DFT results

Compound & Space group & Case & lab value & Method & Calculated largest eigenvalue gap in the neighborhood of the Fermi level [eV] & Calculated energy separation between the highest filled and lowest empty states [eV] \\
\hline
trigonal CaMg$_2$Bi$_2$ & P$\bar{3}$m1, no. 164 & - & - & LDA & 0.535 & 0.535 \\
2H-SiC & P63mc & neutral C-on-Si antisite, 36-atom cell & undoped SiC (2H, P63mc): band gap 3.3 eV (298 K, indirect, approximate) & SCAN & 2.538 & 2.538 \\
Mg2Zn2S3Se & Cm & Ga substituting for Zn (site 2 of 2), under +1.6% of biaxial strain in the (10-10) plane (on the ordered crystal's own axes), 12.5% Ga & - & HSE & 1.819 & 0.000 \\
monoclinic ordered Ge$_{0.125}$Si$_{0.875}$ & C2/m, no. 12 & - & - & GGA-PBE & 0.590 & 0.590 \\